| crystal | symmetry | system | method | workfunction [eV] |
|---|---|---|---|---|
| W2MoSi6 | C222 | (001) face, film 6.6 angstroms in thickness | r²SCAN | 4.15 |